Simulation summary

methylated amorphous SiO₂ with 2.8 Si-CH₃/nm² and 1.4 OH/nm² (model of SiOCH), tricarbonyl(2,3-dimethylbutadiene)ruthenium adsorbed on a full inhibitor layer of bis(dimethylamino)dimethylsilane (bound by SiMe2(NMe2)2 + H* → SiC4H12N* + C2H7N; 0.7 per nm²), in-plane cell area 1.45 nm²
functional: rev-vdW-DF2//r2SCAN+rVV10
remark: not checked against measurements; one patch of a glass that a learned potential made; the slab may have a lower form
molecular adsorption energy (negative if bound): -0.54 eV